Computed values

[DFT-LDA] AlMnCrTi [F-43m, no. 216], (110)-oriented surface, 4.2 Å film (remark: doubtful: it includes the strain energy of another functional's geometry): surface energy = 2.7 J/m2
[HSE06 hybrid DFT] Cd2Hg6SeS3Te4 [Pm, no. 6] (remark: doubtful: it includes the strain energy of another functional's geometry): energy of mixing from Hg3CdSe2Te2 and Hg3CdS2Te2 in the R3m structure = -2.726 meV/atom